Computed values

formula  symmetry  case  functional  remark  formation energy with Fermi level in mid gap [eV]  most stable charge with Fermi level in mid gap [e]
wurtzite CdSe  P63mc  interstitial Pt, with the pure elements as reservoirs  rev-vdW-DF2 with HSE06 band edges  a lower state may be missing; not checked against measurements  1.79  0.00
Al8SbAs7  F-43m  Zr on Al's site, an ordered alloy, on the 16e site with 4 As neighbours at a mean 2.48 Å, with the pure elements as reservoirs  r²SCAN with HSE06 band edges  not checked against measurements  0.51  1